Computed values

r2SCAN run on YTiNbO6 (P21/c) finished: shear modulus G = 79 GPa, modulus of elasticity in tension = 205 GPa
PBEsol run on tetragonal Ca7Sb3N2 (I4/mmm, no. 139) finished: shear modulus G = 33 GPa, modulus of elasticity in tension = 82 GPa
r2SCAN run on NaSrCu (P-3m1) finished: shear modulus G = 6 GPa, modulus of elasticity in tension = 16 GPa
r2SCAN run on cubic hafnium dodecaboride (Fm-3m, no. 225) finished: shear modulus G = 215 GPa, modulus of elasticity in tension = 497 GPa
r2SCAN run on hexagonal Zr5Sn3 (P63/mcm, no. 193) finished: shear modulus G = 59 GPa, modulus of elasticity in tension = 151 GPa
PBEsol run on B19 WIr (Pmma, no. 51) finished: shear modulus G = 204 GPa, modulus of elasticity in tension = 516 GPa
r2SCAN run on orthorhombic Y3Rh (Pnma, no. 62), spin-restricted finished: shear modulus G = 13.2 GPa, modulus of elasticity in tension = 36.8 GPa
r²SCAN+rVV10 run on orthorhombic CaGa (Cmcm, no. 63) finished: shear modulus G = 29 GPa, modulus of elasticity in tension = 70 GPa
r2SCAN run on tetragonal MnPd12Bi3 (P4/mmm, no. 123) finished: shear modulus G = 46 GPa, modulus of elasticity in tension = 126 GPa
r2SCAN run on GePN3 (Cc) finished: shear modulus G = 93 GPa, modulus of elasticity in tension = 221 GPa
r²SCAN+rVV10 run on Pt2Te3 (R-3m) finished: shear modulus G = 37 GPa, modulus of elasticity in tension = 93 GPa
r2SCAN run on La3Lu2Ga3O12 (Ia-3d) finished: shear modulus G = 68 GPa, modulus of elasticity in tension = 177 GPa
r2SCAN run on Bi3Mo2SbO12 (P1) finished: shear modulus G = 39 GPa, modulus of elasticity in tension = 92 GPa
r2SCAN run on monoclinic Ba3Ga3N5 (C2/c, no. 15) finished: shear modulus G = 31 GPa, modulus of elasticity in tension = 83 GPa
r2SCAN run on tetragonal YNi4Ge2 (P42/mnm, no. 136) finished: shear modulus G = 64 GPa, modulus of elasticity in tension = 170 GPa
r2SCAN run on orthorhombic NbReSi (Ima2, no. 46) finished: shear modulus G = 114 GPa, modulus of elasticity in tension = 299 GPa
r2SCAN run on tetragonal titanium diantimonide (I4/mcm, no. 140) finished: shear modulus G = 55 GPa, modulus of elasticity in tension = 137 GPa
r2SCAN run on Mn3Fe13 (Amm2) finished: shear modulus G = 64 GPa, modulus of elasticity in tension = 165 GPa
r2SCAN run on orthorhombic Cu2SnTeS2 (Imm2, no. 44) finished: shear modulus G = 27 GPa, modulus of elasticity in tension = 71 GPa
r2SCAN run on cubic Cu2HfGa (Fm-3m, no. 225) finished: shear modulus G = 45 GPa, modulus of elasticity in tension = 123 GPa
r2SCAN run on V-phase Ti4Ni4Si7 finished: shear modulus G = 112 GPa, modulus of elasticity in tension = 279 GPa
r2SCAN run on hexagonal InTi3N2 (P63/mmc, no. 194) finished: shear modulus G = 119 GPa, modulus of elasticity in tension = 292 GPa
r2SCAN run on orthorhombic potassium stannate (Pnma, no. 62) finished: shear modulus G = 25 GPa, modulus of elasticity in tension = 64 GPa
r2SCAN run on rhombohedral Ta5W2 (R-3m, no. 166) finished: shear modulus G = 80 GPa, modulus of elasticity in tension = 214 GPa
r²SCAN+rVV10 run on triclinic ZnHPO4·H2O (P1, no. 1) finished: shear modulus G = 25 GPa, modulus of elasticity in tension = 64 GPa
r²SCAN+rVV10 run on marcasite iron(II) disulfide (Pnnm, no. 58) finished: shear modulus G = 139 GPa, modulus of elasticity in tension = 324 GPa; vs observed: FeS2 (pyrite, Pa-3): shear modulus 132.5 GPa, Young's modulus 299.9 GPa
r²SCAN+rVV10 run on Cs3KS4 (Immm) finished: shear modulus G = 8 GPa, modulus of elasticity in tension = 22 GPa
r²SCAN+rVV10 run on monoclinic Mg2Si3O8 (C2/m, no. 12) finished: shear modulus G = 88 GPa, modulus of elasticity in tension = 230 GPa
r2SCAN run on Mg2HgTe3 (Imm2) finished: shear modulus G = 14 GPa, modulus of elasticity in tension = 36 GPa
r²SCAN+rVV10 run on monoclinic Sr4Nb5O15 (C2/m, no. 12) finished: shear modulus G = 104 GPa, modulus of elasticity in tension = 266 GPa
r2SCAN run on orthorhombic CuHg2Se3 (Imm2, no. 44) finished: shear modulus G = 14 GPa, modulus of elasticity in tension = 39 GPa
r2SCAN run on orthorhombic CoNiCuGe2 (Pmma, no. 51) finished: shear modulus G = 82 GPa, modulus of elasticity in tension = 209 GPa